Calculated properties

Task: estimate the PBEsol result for Mo2S2SeTe (P2_1/m, #11).
Answer: DOS near E_F (about ±0.4 eV) 0.313 states/eV per atom